DFT results

Q: What does r²SCAN give for BaAg3Ga2 in #191?
A: The per-atom electron population of the occupied Ba(5p) states is 6.0, the centre of gravity of the occupied Ba 5p states with respect to the Fermi energy is -13.97 eV, the per-atom electron population of the occupied Ag(4d) states is 9.8, the centre of gravity of the occupied Ag 4d states with respect to the Fermi energy is -5.14 eV, the per-atom electron population of the occupied Ga(4s) states is 1.5 and the centre of gravity of the occupied Ga 4s states with respect to the Fermi energy is -6.21 eV.

Task: estimate the r2SCAN+rVV10 result for NpGe2F8 in #12.
Answer: site-projected magnetic moment of Np 2.53 Bohr magnetons

Task: estimate the r2SCAN+SOC result for TlInF4 in #15.
Answer: magnitude of the valence-band spin splitting 0.00 meV, valence-band spin-splitting constant 0.00 eV Å, CB spin splitting 0.00 meV and spin-splitting coefficient α_CB 0.00 eV Å

Q: What does r²SCAN give for LuScO3 in P63cm?
A: The energy spacing of the two uppermost valence bands is 0.03 eV.